Compound  Symmetry  System  Method  Remark  Result
germanium (Ge)  No. 194  hexagonal-diamond structure, in tension along [0001], other stresses relaxed  PBEsol  the same calculation in r2SCAN missed its lab check  ideal strength in tension (first peak of the true stress vs. strain curve) 14.0 GPa
reaction Rh(C2H4)2(Cp)* → Rh(C2H4)2* + (Cp)* on Rh(111) precovered with 1.3 (Cp) per nm²  -  simulation cell of 1.57 nm² in the surface plane  r2SCAN+rVV10//rev-vdW-DF2  the same calculation in rev-vdW-DF2 missed its lab check on clean surfaces' barriers; the path may rise further; only an estimate, as no saddle converged; the slab's lower magnetic state isn't used  transition-state energy relative to the adsorbed reactant 0.57 eV
β-Ga2O3  C2/m  In on Ga's site next to Li on Ga's site, charge -1, spin 1/2, on the Ga site with 4 O at a mean 1.84 Å and the Ga site with 6 O at a mean 2.00 Å, about C1 symmetry, nucleus: O with 2 Ga at 1.78 to 1.84 Å and 1 Li at 1.83 Å, 2.77 Å from the atom with the most spin  r2SCAN on HSE06 geometries  -  eQV_zz/h at the ¹⁷O nucleus -4.91 MHz; N↑ − N↓ in the atom's Voronoi cell 0.104 electrons
hydroxylated α-cristobalite SiO2(101) (single silanols, 4.9 OH/nm²)  -  band of the Hf-O stretch of OH bonded to Hf (mixed with the bend of OH bonded to Hf; the 3rd highest in wavenumber of 3 such; 2 modes per cell) at the reacting site before the step Hf-O-H* + AlMe3 → Hf-O-AlMe2* + CH4 (earlier: HfCl4 binds at O-H and loses Cl as HCl, then H2O replaces the grafted group's Cl with OH, releasing HCl (three times)), lateral cell size 1.6 nm²  r2SCAN+rVV10  such values missed their lab check in r2SCAN+rVV10  ν̃_harm of the band's lowest-wavenumber component 536 cm-1; highest harmonic frequency in the band 552 cm-1; vibrational wavenumber (harmonic, probing field normal to the surface) 538 cm-1; harmonic wavenumber for an electric field parallel to the surface 546 cm-1
aqueous oxidation of the Si-Si bond of SiH(NH2)2-SiH3 (a cluster model of silicon-rich nitride) by peracetic acid  -  stepwise oxidative pathway, 1 M etchant, 3 added explicit waters  r2SCAN-D4/SMD//B3LYP-D4  this method missed its lab check; the change with temperature is unreliable  log10 k (Eyring, per bond, k in s⁻¹, 80 °C, 1 M etchant) 7.4
bare (0001) surface of α-Al2O3  -  ordered monolayer of the thiol C7H8S (R-SH → RS* + H*, R = benzyl, H* on a surface anion), molecules packed at 5.11 per nm², 2 to a cell  rev-vdW-DF2  this kind of calculation missed its lab check; such changes were mostly too negative  work function change upon coating (vacuum level shift, no band bending) 0.93 eV
single Hf adatom on the bare Ti termination of TiN(111)  -  -  transition-state theory on rev-vdW-DF2  the same calculation in r2SCAN+rVV10 missed its lab check on barriers; the search for paths was incomplete; the program warned about an electronic state; only a scale, as the barrier is under 3 kT  per-path rate constant for hopping in the lowest-barrier direction at 400 °C 8.9e+10 s⁻¹
AlH3* → AlH2* + H* step on the (101) face of Al/Cu-terminated θ-CuAl2  -  -  harmonic transition-state theory on optB88-vdW//rev-vdW-DF2  the same calculation in rev-vdW-DF2 missed its lab check on barriers  log10 of the forward rate constant in s⁻¹ at 200 °C 10.6; log10 of the forward rate constant in s⁻¹ at 300 °C 11.0; log10 of the forward rate constant in s⁻¹ at 400 °C 11.3; base-10 logarithm of the per-site reverse rate constant in s⁻¹ at 300 °C and unit coverages 10.0; log10 of the reaction probability per incident gas molecule at 300 °C 0.0
amorphous In-Ga mixed oxide with a molar In-to-Ga ratio of 1:5  -  O atom (bonded to 3 Ga at 1.84 to 2.03 Å) (the higher in coupling of 2 such), undefected host, quenched structure no. 3  r²SCAN  such values missed their lab check; a learned potential made the glass  ¹⁷O quadrupolar coupling constant C_Q 5.35 MHz; electric-field-gradient (EFG) asymmetry η 0.13
Al(C2H5)3 on the (001) face of Al/Cu-terminated η2-CuAl in the b < c < a setting  -  -  rev-vdW-DF2  some starts fell apart, so it may be short-lived  ΔE_ZPE upon adsorption 0.01 eV; adsorbate net charge from Bader charge analysis -0.30 e; Δφ on adsorption at 1.23 nm² per adsorbate -0.36 eV; wavenumber of the stiffest harmonic adsorbate mode 3017 cm-1
freestanding (101)-oriented tetragonal ZrO2 (P42/nmc) thin film with a thickness of 6 cation layers  -  indexed on a 3.6 × 3.6 × 5.2 Å cell, with 2 H2O taken up on each face, doped with 1 Si for Zr per 45 Å² cell, dopants in the outermost cation layer  one-shot HSE06 on r2SCAN+rVV10 orbitals and geometries  the same calculation in r2SCAN+rVV10 missed its lab check  segregation energy relative to the film center (negative = favorable) -0.744 eV per Si
ZnEt2 adsorbed on bare 4H-SiC(11-20)  -  coverage 0.93 per nm², reacted: split into ZnC2H5 (on C and Si) and C2H5 (on Si), 1 Zn-C bond opened  HSE06-D3//r2SCAN+rVV10  the same calculation in r2SCAN+rVV10 missed its lab check; other products may be lower  reaction energy for chemisorption from the gas, with reaction at the surface (negative = exothermic) -3.83 eV